Simulation summary

At the SevenNet-0 (machine-learned potential) level, tetragonal Ba₄MgAl (P4/mmm, no. 123) shows an elastic constant C44 of 2.18 GPa, a Poisson's ratio (Hill average) of 0.357, a longitudinal speed of sound in a polycrystal of 2.461 km/s, a transverse speed of sound in a polycrystal of 1.159 km/s and an elastic Debye temperature of 106.8 K.
At the PBEsol level, Ga3AlP3N (R3m) shows an elastic constant C44 of 47.57 GPa, a Poisson's ratio (Hill average) of 0.272, a Vickers hardness (empirical estimate) of 7.975 GPa, a longitudinal speed of sound in a polycrystal of 6.462 km/s, a transverse speed of sound in a polycrystal of 3.615 km/s and an elastic Debye temperature of 460.4 K.